Computed values

LaZrGe (I4/mmm), Sn substituting for Ge, 1 in 10 by LDA (remark: doubtful: it includes the strain energy of another functional's geometry) => substitutional energy 0.39 eV
NbTe$_5$ (Cmcm), $\mathrm{Ta_{Nb}}$, 1 out of 6 by HSE06+D3(BJ) => substitutional energy 0.24 eV
Pd$_2$Si (P31m), $\mathrm{In_{Pd}}$ (11-fold site), 1 out of 18 by LDA (remark: doubtful: it includes the strain energy of another functional's geometry) => substitutional energy 1.57 eV
stannite Cu$_2$CdSnS$_4$ (I$\bar{4}$2m), $\mathrm{Bi_{Cu}}$, 1 out of 8 by PET-OMAD-S (machine-learned potential) => substitutional energy 1.97 eV
ScPt$_9$Sn$_2$ (P4/mmm), $\mathrm{Ge_{Sn}}$, 1 out of 4 by HSE06 (remark: doubtful: it includes the strain energy of another functional's geometry) => substitutional energy 0.68 eV
shcherbinaite (V$_2$O$_5$), $\mathrm{Bi_{V}}$, 1 out of 8 by r2SCAN => substitutional energy 7.28 eV
PbO$_2$ (Pnma), $\mathrm{H_{O}}$ (4-fold site), 1 out of 16 by SevenNet-l3i5 (machine-learned potential) => substitutional energy 1.70 eV
Mg$_2$RhSn (P6$_3$/mmc), $\mathrm{Au_{Rh}}$, 1 out of 8 by PBEsol => substitutional energy 0.14 eV
Mg$_5$AgZn$_2$ (Fmmm), $\mathrm{Al_{Zn}}$, 1 out of 8 by PET-OMAD-S (machine-learned potential) => substitutional energy 0.44 eV
Ga3AlN2P2 (P3m1), C substituting for N (next to 1 Al and 3 Ga), 1 in 8 by PBEsol (remark: doubtful) => substitutional energy 1.79 eV
Cd$_3$Zn$_3$S$_5$Se (P1), $\mathrm{Li_{Zn}}$ (site 1 of 3), 1 out of 6 by PET-OMat-S (machine-learned potential) => substitutional energy -0.29 eV
AgGa$_6$Sn (P4/mmm), $\mathrm{Cu_{Ag}}$, 1 out of 4 by HSE06 (remark: doubtful: it includes the strain energy of another functional's geometry) => substitutional energy 0.08 eV
La2Ir4CuP3 (P-4m2), Lu substituting for La, 1 in 6 by MACE-MPA-0 (machine-learned potential) => substitutional energy 0.35 eV
TaPd$_2$ (Immm), $\mathrm{Pt_{Pd}}$, 1 out of 18 by PBEsol => substitutional energy -0.51 eV
Al$_4$NP$_3$ (Amm2), $\mathrm{Zn_{Al}}$ (next to 4 P), 1 out of 24 by PBEsol => substitutional energy 1.43 eV
Ca2Ru3CoGe4 (P-4m2), Os substituting for Ru (site 1 of 3), 1 in 9 by PET-OMat-S (machine-learned potential) => substitutional energy 0.62 eV
CdIn$_2$O$_4$ (I4$_1$/amd), $\mathrm{Mg_{Cd}}$, 1 out of 4 by HSE06 => substitutional energy -2.91 eV
Zn$_6$STe$_5$ (Pm), $\mathrm{Hg_{Zn}}$ (site 5 of 6), 1 out of 12 by HSE06 (remark: doubtful: it includes the strain energy of another functional's geometry) => substitutional energy 0.88 eV
Zn$_2$SnO$_4$ (Cmmm), $\mathrm{S_{O}}$ (3-fold site), 1 out of 16 by PBEsol => substitutional energy 2.84 eV
Sr$_2$FeGa$_3$ (P6$_3$/mmc), $\mathrm{Ni_{Fe}}$, 1 out of 6 by PBEsol (remark: not the ground state) => substitutional energy -0.96 eV
W$_3$MoS$_2$Te$_6$ (Pmm2), $\mathrm{Sc_{W}}$ (site 3 of 3), 1 out of 6 by optB88-vdW (remark: doubtful: it includes the strain energy of another functional's geometry) => substitutional energy -1.49 eV
La$_2$AlSi (Pmc2$_1$), $\mathrm{Pb_{Si}}$, 1 out of 8 by LDA (remark: doubtful: it includes the strain energy of another functional's geometry) => substitutional energy 0.30 eV
Ca$_2$Zn$_3$In (Cm), $\mathrm{Ga_{In}}$, 1 out of 4 by BEEF-vdW (remark: doubtful: it includes the strain energy of another functional's geometry) => substitutional energy -0.20 eV
TiCuAl (I4mm), Zn substituting for Cu, 1 in 9 by HSE06 => substitutional energy 0.07 eV
Ta$_5$GaB$_2$ (Fmmm), $\mathrm{N_{B}}$, 1 out of 8 by PET-OMAD-S (machine-learned potential) => substitutional energy 0.57 eV
Na$_2$TlSbI$_6$ (R3), $\mathrm{Ag_{Na}}$ (site 1 of 2), 1 out of 8 by HSE06 (remark: doubtful: it includes the strain energy of another functional's geometry) => substitutional energy 2.16 eV
Ba$_6$PtAs$_2$ (P$\bar{1}$), $\mathrm{Pd_{Pt}}$, 1 out of 4 by MACE-MPA-0 (machine-learned potential) => substitutional energy 0.63 eV
Sr$_2$ZnTeO$_6$ (C2/m), $\mathrm{Sb_{Zn}}$, 1 out of 4 by AM05 (remark: doubtful: it includes the strain energy of another functional's geometry) => substitutional energy 1.97 eV
Bi2Ti4O11 (C2/m), Zr substituting for Ti (site 2 of 2), 1 in 8 by PBEsol => substitutional energy -0.57 eV
Ba$_2$CuO$_3$ (Immm), $\mathrm{Pd_{Cu}}$, 1 out of 5 by r2SCAN => substitutional energy -0.27 eV
CuF3 (Im-3), Pt substituting for Cu, 1 in 8 by BEEF-vdW (remark: doubtful) => substitutional energy -1.00 eV
SrCo$_2$Al$_9$ (P6/mmm), $\mathrm{Fe_{Co}}$, 1 out of 4 by r2SCAN+rVV10 => substitutional energy 0.92 eV